According to PET-MAD (a learned potential, unrelaxed), the sulfur dopant replacing silicon at film site 5, next to 6 Ti and 2 Si atoms, in sample 6 of an amorphous Ti$_{0.50}$Si$_{0.50}$ contact to silicon has a segregation energy from the bulk of -1.60 eV. According to PET-MAD (a learned potential, unrelaxed), the phosphorus dopant replacing silicon at film site 4, next to 8 Ti and 1 Si atoms, in sample 23 of an amorphous Ti$_{0.50}$Si$_{0.50}$ contact to silicon has a segregation energy from the bulk of -0.976 eV.